When SrAuGe3 (space group I4mm) is calculated with PBEsol, the lowest optical phonon at the zone centre (negative if imaginary) is 69.91 cm⁻¹.

When MoTiGaC (space group P-3m1) is calculated with PBEsol, the lowest optical phonon at the zone centre (negative if imaginary) is 92.13 cm⁻¹.